crystal	space group	system	functional	remark	net p spin on the atom (in its PAW sphere) [electrons]
orthorhombic HfO2 (hafnium oxide)	Pca21	vacancy on the oxygen sublattice neighboring substitutional zirconium on the hafnium site (V_O–Zr_Hf), charge +1, spin 1/2, on the O site with 3 Hf at a mean 2.10 Å, about C1 symmetry, nucleus: O with 3 Hf at 2.13 to 2.27 Å and 1 Zr at 2.16 Å, 2.16 Å from the atom with the most spin	DFT-HSE06	the electron may be partly the host's own	0.009